Computed values

InLaCa2N (space group P4/mmm) / HISS / volume: 25.3 Å³/atom
Au2Mn (space group I4/mmm) / MACE-MPA-0 (machine-learned potential) / volume: 17.3 Å³/atom
BiSc2SbSe4Te2 (space group Cm) / r²SCAN+D3(BJ) / volume: 27.8 Å³/atom
ordered ZnSe0.75Te0.25 (space group R3m) / Stillinger-Weber (force field) / volume: 24.3 Å³/atom